Simulation summary

PBEsol ΔSCF on r2SCAN+rVV10 geometries run on a-SiO2 with OH coverage of 4.1 nm⁻², Si atom (in ClH2OSi; bonded to H, O and Cl, and to O of the surface) of the adsorbed product of the step O-SiHCl2* + H2O → O-SiHCl(OH)* + HCl (earlier: SiHCl3 binds at O-H and loses Cl as HCl), θ = 0.69 nm⁻² (remark: not checked against measurements; one small patch, and a learned potential made the glass; the surface is metastable, as it has a lower form; the product may have lower forms) finished: Si 2p3/2 BE relative to that of Si coordinated to H and 3 Cl in SiHCl3 vapor = -1.04 eV